First-principles data

| crystal | space group | method | remark | compression modulus [GPa] |
|---|---|---|---|---|
| Br1 I4 Na5 | I4/mmm | DFT (PBEsol) | - | 18 |
| S8 Si1 Zr3 | P-3m1 | r²SCAN+D3(BJ) | - | 39 |
| Hf1 N2 Zr1 | P321 | PET-OMat-S (machine-learned potential) | - | 216 |
| Cd1 Li2 Se2 Si1 Te2 | C2 | HSE06 hybrid DFT | - | 33 |
| Ag5 Pt1 | P-62m | EAM (force field) | - | 121 |
| Au1 Ba1 Ca1 Cl1 O2 | P2/m | r2SCAN meta-GGA | - | 50 |
| In2 Ir3 Zr2 | R-3m | SevenNet-0 (machine-learned potential) | - | 135 |
| Al2 As5 B2 In1 | Cm | SevenNet-0+D3(BJ) (machine-learned potential) | - | 78 |
| Ca6PdAu5 | Cmmm | SevenNet-0 (machine-learned potential) | - | 49 |
| Co2 Cu5 Pt2 | Imm2 | MACE-MPA-0 (machine-learned potential) | - | 161 |
| Au3 Cu3 Zn5 | Cm | PET-OMat-S (machine-learned potential) | - | 113 |
| Ba2Mg6Si3 | P-62m | SevenNet-l3i5 (machine-learned potential) | - | 37 |
| Rh3Ni2CuAl6 | C2/m | MACE-MPA-0 (machine-learned potential) | - | 180 |
| Mg1 Ni2 Sc3 | P4/mmm | DFT (PBEsol) | - | 73 |
| Ir1 Mg1 Zn2 | I4/mmm | DFT (PBEsol) | - | 138 |
| P2 Sr2 Zn1 | Ibam | MACE-MPA-0 (machine-learned potential) | - | 50 |
| Co3 Si4 Zr2 | Cmce | PET-OMat-S (machine-learned potential) | doubtful: the cell is unstable against strain in DFT | 179 |
| Mn2 Te3 | P63/mcm | DFT (PBEsol) | - | 39 |
| iron diindium tetraselenide (FeIn2Se4) | I-42m | PET-OMat-S (machine-learned potential) | - | 27 |
| W2AlGe3 | Amm2 | PET-OMAD-S (machine-learned potential) | - | 179 |
| Co1 Ni1 Rh8 | P2/m | PET-OMat-S (machine-learned potential) | - | 219 |
| C1 Mn2 Sc2 Si2 | I4/mmm | DFT (PBEsol) | - | 158 |
| Al3 Au4 Ti4 Tl1 | P-43m | HSE06 hybrid DFT | - | 129 |
| Ga2GeTe | I-42d | r2SCAN meta-GGA | - | 53 |